Calculated properties

At the rev-vdW-DF2 level, an ordered monolayer of the alcohol C4H10O (R-OH → RO* + H*, R = butyl, H* on a surface anion) on (001) face of bare monoclinic ZrO2 (3.73 × 10¹⁴ molecules/cm², 1 per cell) (remark: not checked against measurements; the surface may rebuild to a lower form) shows a reaction energy per molecule (from the uncoated surface and the gas, negative if favourable) of -2.21 eV and a reaction energy per area (from the uncoated surface and the gas, negative if favourable) of -8.2 eV/nm².
At the LAK on r2SCAN geometries level, a Ga atom (bonded to 3 O and 1 H; to 4 O without the defect; 1.71 Å from the defect) at an O vacancy holding two H (charge +2; as one H on metal and a hydroxyl; the missing O was bonded to 3 Ga; nearest metals Ga at 1.9 Å, Ga at 1.9 Å, Ga at 3.1 Å, Ga at 3.8 Å and Ga at 3.9 Å) in non-crystalline In-Ga oxide of metal composition In:Ga = 1:5 (remark: such values missed their lab check; a learned potential made the glass) shows a quadrupole coupling C_Q of ⁷¹Ga of -21.1 MHz.
According to PBEsol ΔSCF on r2SCAN+rVV10 geometries, a C atom (in C3H9Si; bonded to 3 H and Si; one of 3 alike) of reacted SiMe3Cl (split into C3H9Si (on O) and Cl (on Al)) on Al2O3(0001) (α phase, hydroxylated, terminal OH: 5.1 nm⁻², bridging OH: 5.1 nm⁻²) (surface coverage 0.73 nm⁻²) (remark: not checked against measurements; other products may be lower) has a core-level C 1s binding-energy shift (relative to C bonded to 3 H and Si in gaseous SiMe3Cl) of 0.22 eV.
According to DD-PBE0 on HSE06 geometries, a pair made of Mg substituting for B and a N antisite on the B site in h-boron nitride (P63/mmc) (at the measured lattice, charge 0, spin 1/2, about C1 symmetry, nucleus: B with 3 N at 1.43 to 1.47 Å, 2.45 Å from the atom with the most spin) has an isotropic ¹¹B hyperfine coupling a of -3.11 MHz, an axial ¹¹B hyperfine coupling b (A∥ = a + 2b) of 0.76 MHz, a quadrupole coupling eQVzz/h of ¹¹B of 3.49 MHz and a net spin on the atom (in its Voronoi cell) of 0.006 electrons.